Sc incorporated on the Hf sublattice in scheelite HfGeO4 (1 in every 4 substituted) was studied in PBE, where its largest atomic spin magnetic moment equals 0.073 μB. Within PBEsol, monoclinic MnSe in No. 12 (at a (11-20) biaxial strain of +2%) is found to have a largest atomic spin magnetic moment of 4.091 μB. Within HSE06+D3(BJ)-ATM, the (100) surface plane of PbFCl-type SmOCl (d_slab = 3.9 Å) (remark: doubtful: differences from other cells or methods may come from unequal k-meshes, smearings or other settings) is found to have a largest atomic spin magnetic moment of 4.857 μB. Within PBE, the (001) surface plane of bcc Fe in No. 229 (d_slab = 9.9 Å) is found to have a largest atomic spin magnetic moment of 2.917 μB. The neutral Ni vacancy (6-fold site) in cubic ZrNi5 in No. 216 (supercell of 24 atoms) was studied in LDA, where its largest atomic spin magnetic moment equals 0.037 μB. Within PBE+U, orthorhombic Li2MnFeAs2O8 in No. 26 (remark: not the ground state) is found to have a largest atomic spin magnetic moment of 4.696 μB. Within mBJ, Al incorporated on the Si sublattice in beta-Si3N4 in No. 176 (1 in every 12 substituted) is found to have a largest atomic spin magnetic moment of 0.349 μB. C incorporated on the N sublattice (next to 1 Al and 4 Sc) in trigonal ScAl2N3 in No. 164 (1 in every 18 substituted) was studied in PW91, where its largest atomic spin magnetic moment equals 0.222 μB. The (110) surface plane of beta-Mn2V2O7 (d_slab = 5.1 Å) was studied in r2SCAN, where its largest atomic spin magnetic moment equals 4.443 μB. The (001) surface plane of epsilon-FeSi (d_slab = 6.6 Å) was studied in PBEsol, where its largest atomic spin magnetic moment equals 1.576 μB. Within r2SCAN, Zn incorporated on the Al sublattice in tetragonal AlBN2 in No. 115 (1 in every 8 substituted) is found to have a largest atomic spin magnetic moment of 0.129 μB. orthorhombic CrVO4 was studied in PBE+U, where its largest atomic spin magnetic moment equals 2.891 μB. Experimentally, CrVO4 (Cmcm) has an ordered moment of 2.1 μB (CrVO4 type, for Cr, neutron diffraction).